Calculated properties

Within HSE06 on r2SCAN geometries, germanium-doped AlP (F-43m) with a dopant concentration of 7.6×10²⁰ atoms/cm³ (3.12% of the phosphorus replaced) (periodic doping, neutral charge state, lattice vectors held at pristine r2SCAN values, -43m symmetry at the dopant, SOC off) (remark: not checked against measurements; another form is close in energy, and other methods may prefer it; its carriers are neither clearly free nor bound; the valence band edge is ill-defined) is found to have a calculated mean energy of the lowest minority-spin Ge p level in the gap (above the valence band edge) of 0.080 eV, a calculated bottom of the lowest minority-spin Ge p level in the gap (above the valence band edge) of 0.08 eV, a calculated top of the lowest minority-spin Ge p level in the gap (above the valence band edge) of 0.080 eV, a filling of the lowest minority-spin Ge p level in the gap of 100 % and a share on Ge of the lowest minority-spin Ge p level in the gap of 36 %.